{"compound": "Ga₄AlBAs₆", "space_group": "P3m1", "method": "DFT (PBEsol)", "bulk elastic modulus [GPa]": 75}
{"compound": "Mn3FeCo4", "space_group": "P4/mmm", "method": "DFT (PBEsol)", "bulk elastic modulus [GPa]": 220}
{"compound": "Cd2HfZrN4", "space_group": "P2/m", "method": "DFT (r2SCAN)", "bulk elastic modulus [GPa]": 191}
{"compound": "intermetallic FeMn₅", "space_group": "P4/mmm", "method": "SevenNet-l3i5 (machine-learned potential)", "bulk elastic modulus [GPa]": 259}
{"compound": "fcc Ir", "space_group": "Fm-3m", "experiment": "bulk modulus = 365.79 GPa (298 K)", "method": "DFT (PBEsol)", "bulk elastic modulus [GPa]": 389}
{"compound": "MgMn₇S₄Se₄", "space_group": "P3m1", "method": "PET-OMat-S (machine-learned potential)", "remark": "not the ground state", "bulk elastic modulus [GPa]": 51}
{"compound": "RbBrF", "space_group": "I4/mmm", "method": "DFT (PBEsol)", "bulk elastic modulus [GPa]": 22}
{"compound": "beta-ZnB₄O₇", "method": "SevenNet-0 (machine-learned potential)", "bulk elastic modulus [GPa]": 210}